First-principles data

Crystal, Space group, Case, Theory, E_surf [J m⁻²]
Ta2S, Pbcm, (100) surface, LDA, 1.29
monoclinic Al3AsCr4Mg4S16 (102), "P2/m, #10", -, r²SCAN, 0.93
monoclinic MoNb2Ti3 (102), "P2_1/m, #11", -, r²SCAN, 2.25
orthorhombic Fe4Pd (001), "Fmmm, #69", -, r²SCAN, 1.81